Calculated properties

| Crystal | Case | Method | Remark | Result |
|---|---|---|---|---|
| cleavage by aqueous HCl of the Ge–N bond in a GeF3-NHGe(OH)3 cluster modeling the oxidized surface of germanium nitride | with 3 extra water molecules treated explicitly, 1 mol L⁻¹ preassembled etchant, via an associative pathway | ωB97M-V/C-PCM//B3LYP-D4 | this method missed its lab check; the change with temperature is unreliable; rough, as its top isn't a saddle | log10 of the Eyring rate per bond in s⁻¹ (80 °C, 1 mol/L of preassociated etchant) 4.8 |
| Zr–O bond cleavage in Zr(OH)3-OZr(OH)3 (a cluster model of ZrO2) by HF in aqueous solution | 1 additional explicit water molecule(s), 1 M etchant, pathway starting with coordination of the new group to the metal | ωB97M-V/C-PCM//B3LYP-D4 | this method missed its lab check; the change with temperature is unreliable; rough, as its top isn't a saddle; the metal has fewer neighbors than in many solids, so may react far more easily than its film; the metal may hold too few waters; ωB97M-V's barriers on metals are below measured ones; forms with a further bridge, which can be much lower, were left out | log10 of the Eyring rate per bond in s⁻¹ (80 °C, 1 mol/L of etchant) 3.2 |